* monoclinic GdO(OH) (gadolinium oxyhydroxide) [P2₁/m]: r²SCAN shifted to the HSE06 gap long-wavelength limit of the optical refractive index n_∞ 1.88, ε_inf 3.53, refractive index at a wavelength of 589 nm 1.91, birefringence in the long-wavelength limit 0.050, birefringence at a wavelength of 589 nm 0.053, constringence 47
* orthorhombic YAlSe₃ [Cmc2₁]: r²SCAN+rVV10 shifted to the HSE06 gap long-wavelength limit of the optical refractive index n_∞ 2.39, ε_inf 5.73, refractive index at a wavelength of 589 nm 2.55, birefringence in the long-wavelength limit 0.096, birefringence at a wavelength of 589 nm 0.124, direct absorption onset at α = 1 μm⁻¹ 2.95 eV
* MgV4S8 [F-43m]: r²SCAN shifted to the HSE06 gap long-wavelength limit of the optical refractive index n_∞ 3.24, ε_inf 10.5, refractive index at a wavelength of 589 nm 4.38, direct absorption onset at α = 1 μm⁻¹ 1.65 eV, computed E_onset − E_g 0.01 eV, direct absorption onset at α = 10 μm⁻¹ 1.65 eV
* orthorhombic C₄H₁₀N₂O₂ [Pnma]: r²SCAN+rVV10 shifted to the HSE06 gap long-wavelength limit of the optical refractive index n_∞ 1.52, ε_inf 2.30, refractive index at a wavelength of 589 nm 1.53, birefringence in the long-wavelength limit 0.181, birefringence at a wavelength of 589 nm 0.194, constringence 55